Calculated properties

[DFT-r2SCAN] •In≡As2O dangling bond with an added H, near the Al2O3/InAs(001) interface with In termination, 0.5 Å from interface 2 on the InAs side, bottom cation-terminated InAs(001) surface in contact with Al2O3 (remark: one site in one model; a nearby site is lower; a lower state of another sort isn't counted; a lower structure may be missing; not checked against measurements): Eb (>0 bound) vs. interstitial H at 7.0 Å in InAs, EF = E_VBM(InAs) = 0 eV, energy gained by moving H from an interstitial site 7.0 Å into InAs to the bound site, EF at the gap centre of InAs = 0 eV, hydrogen binding energy (> 0 if bound) relative to the interstitial 7.0 Å within InAs, EF at the CBM of InAs = 0 eV